DFT results

nickel tin fluoride (NiSnF6) (C2/m, No. 12) by HSE06 → sizes of the largest moments within atomic spheres (Ni) 1.77 μB